DFT results

| Crystal | Symmetry | Case | Method | Remark | Result | lab value |
|---|---|---|---|---|---|---|
| La2RuP | Amm2 | - | HSE06 | - | formation energy from the elements -0.94 eV atom⁻¹ | - |
| orthorhombic intermetallic LaYPtPd | Amm2 | - | HSEsol | - | atomic volume 23.1 Å³ per atom | - |
| hexagonal intermetallic BaCdSn | P63mc | - | vdW-DF-cx | - | formation energy from the elements -0.61 eV atom⁻¹ | - |
| tetragonal intermetallic ZnAgAl2 | P4/mmm | - | r2SCAN | - | bulk resistivity × MFP, c direction 8.402 10⁻¹⁶ Ω m² | - |
| rhombohedral Cl3 H4 N1 Pb1 | R3 | at 8 GPa | PBEsol | without LO-TO splitting | highest-frequency Γ mode without LO–TO splitting 3288 cm^-1 | - |
| orthorhombic Al1 B2 Ga1 P4 | Amm2 | - | HSE06 | - | calculated direct band gap 1.424 eV | - |
| cubic MgPo (magnesium polonide) | F-43m | - | PBEsol | - | CBM effective mass 0.08 m0 | - |
| PbSn4Te5 | C2/m | - | TASK | - | calculated direct band gap 0.717 eV | - |
| SrZnO2 | P4/mmm | - | SCAN | - | mean density of states in a window of roughly ±0.2 eV centred on EF 0.060 states/eV per atom | - |
| cubic intermetallic ScMoCr4 | F-43m | - | PET-OMat-S (machine-learned potential) | - | atomic volume 13.8 Å³ per atom | - |
| tetragonal intermetallic AlLaCu | P4/nmm | - | r2SCAN | - | ρab (phonon-limited, 300 K) 38.66 micro-ohm cm; c-axis electron-phonon resistivity at 300 K 92.82 micro-ohm cm; λe-ph 0.661; electronic mean free path ℓ at 300 K 3.686 nm | - |
| monoclinic Br4 I2 Mg1 Sc1 Tl1 | C2 | - | PBEsol | - | formation energy from the elements -1.47 eV atom⁻¹ | - |
| trigonal Cd1 Pb1 S1 Te1 | P3m1 | - | HSE06 | - | calculated direct band gap 1.720 eV | - |
| SrMgAu5 | I-4m2 | - | OFR2 | - | mean density of states in a window of roughly ±0.2 eV centred on EF 0.363 states/eV per atom | - |
| MgCdTe2 | Pmn21 | - | PBEsol | - | atomic volume 33.8 Å³ per atom | - |
| ScAgAl | P-6m2 | - | AM05 | - | calculated electronic band gap 0.00 eV | - |
| tetragonal Ge1 Li2 Mo1 N4 | I-4 | -1% biaxial strain in the (001) plane | PBEsol | without LO-TO splitting | highest-frequency Γ mode without LO–TO splitting 913 cm^-1 | - |
| tetragonal intermetallic BaAgZnGa2 | I-4m2 | - | HSE06 | without LO-TO splitting | highest-frequency Γ mode without LO–TO splitting 166 cm^-1 | - |
| HfTaCS | P-6m2 | - | HSE06 | - | calculated electronic band gap 0.00 eV | - |
| cubic intermetallic CaLi2In | Fm-3m | - | r2SCAN | - | D_calc 3.174 g cm⁻³; nearest-neighbor distance averaged over all atoms 3.061 angstrom; unit-cell edge length a 7.068 angstrom; average Li-site bond length (8 nearest neighbors) 3.061 angstrom | - |
| cubic intermetallic WPt3 | Pm-3m | on the lattice of WNi3 | r2SCAN | without LO-TO splitting | highest-frequency Γ mode without LO–TO splitting 299 cm^-1 | - |
| tetragonal Cd1 Mg1 P4 Si2 | I-4 | - | HISS | - | atomic volume 20.8 Å³ per atom | - |
| trigonal Br3 Li6 N1 | P-3m1 | - | TPSS | - | calculated electronic band gap 2.08 eV | - |
| trigonal Lu2O2Se (lutetium oxyselenide) | P-3m1 | - | HSE06 | - | calculated electronic band gap 3.03 eV | - |
| hexagonal C2 Ga1 P1 Ti4 | P-6m2 | - | BLYP | - | formation energy from the elements -0.90 eV atom⁻¹ | - |
| orthorhombic C2 Mg2 Sc3 Sn2 Ti1 | Fmmm | - | HSE06 | - | atomic volume 17.3 Å³ per atom | - |
| rock-salt indium arsenide | Fm-3m | +2% biaxial strain in the (001) plane | r2SCAN+SOC | - | mean density of states in a window of roughly ±0.2 eV centred on EF 0.564 states/eV per atom; mean carrier speed at the Fermi energy 7.474 10⁵ m/s; E(ε) − E(0) 9.347 meV/atom; mean biaxial stress (tension positive) 3.016 GPa | - |
| tetragonal ZnSnP2 (zinc tin phosphide) | P-4m2 | +1.6% biaxial strain in the (001) plane | CAM-B3LYP | - | calculated electronic band gap 3.59 eV | unstrained ZnSnP2 (chalcopyrite, I-42d): band gap 1.45 eV |
| MgScNS | P4/mmm | - | LDA | - | calculated electronic band gap 0.45 eV | - |
| Al4SiC4 | P63mc | +2.25% uniaxial strain along [11-20] | r2SCAN | - | static dielectric constant ε0 14.9 | - |
| rhombohedral tantalum niobium carbide TaNb5C3 | R3 | - | PBEsol | - | bulk modulus B0 241 GPa | - |
| hexagonal cadmium selenide | - | +1% biaxial strain in the (10-10) plane | HSE06 | - | calculated direct band gap 1.497 eV | unstrained CdSe (hexagonal, P63mc): band gap 1.7 eV |